Simulation summary

* 1T-SnS2, neutral Vac_Sn, Sn-rich: r2SCAN+rVV10 E_f 3.96 eV
* GaZn2AgSe4 in I-42m, no. 121, neutral Vac_Ag, Ag-rich: r2SCAN meta-GGA E_f 0.93 eV
* Fe4CoAl2 in R-3m, neutral Co vacancy, Co-rich: r2SCAN meta-GGA E_f 1.51 eV
* TaS3 in C2/m, no. 12, neutral Vac_Ta, site 4i at 0.15 0 0.45, Ta-rich: r2SCAN+rVV10 E_f 5.12 eV
* IrRu7O16 in Immm, no. 71, neutral Vac_Ru, site 2a at 0 0 0, Ru-rich: r2SCAN meta-GGA E_f 3.66 eV
* Ca10O26P6 in P-3, no. 147, neutral Vac_O, site 2c at 0 0 0.11, O-rich: r2SCAN meta-GGA E_f 1.21 eV
* Ni3N in P6322, no. 182, neutral Vac_Ni, Ni-rich: r2SCAN meta-GGA E_f 0.76 eV
* ZrHfO4 in Cmmm, no. 65, neutral Vac_Hf, Hf-rich: r2SCAN meta-GGA E_f 16.77 eV
* Bi6TeO12 in R-3, neutral Bi vacancy, Bi-rich: r2SCAN meta-GGA E_f 5.51 eV
* LuTa7O19 in P-6c2, neutral O vacancy, site 4h at 1/3 2/3 0.17, O-rich: r2SCAN meta-GGA E_f 4.66 eV
* InCdPS in R3m, no. 160, neutral Vac_In, In-rich: r2SCAN+rVV10 E_f 4.80 eV
* WTi in Fd-3m, no. 227, neutral Vac_Ti, Ti-rich: r2SCAN meta-GGA E_f 2.41 eV
* BiTeO4 in C2, no. 5, neutral Vac_Bi, site 4c at 0.23 0.51 0.1, Bi-rich: r2SCAN meta-GGA E_f 6.41 eV
* V6CS2 in C2/m, no. 12, neutral Va_V, site 4i at 0.35 0 0.57, V-rich: r2SCAN meta-GGA E_f 1.65 eV
* Ni3Ti-type Pd3Zr, neutral Vac_Pd, site 6g at 0.5 0 0, Pd-rich: r2SCAN meta-GGA E_f 2.16 eV
* tetragonal BaO2 in I4/mmm, neutral Ba vacancy, Ba-rich: r2SCAN meta-GGA E_f 7.58 eV